Simulation summary

| formula | space group | method | ΔE_f [eV per atom] |
|---|---|---|---|
| W2Si | I4/mcm | r²SCAN | -0.14 |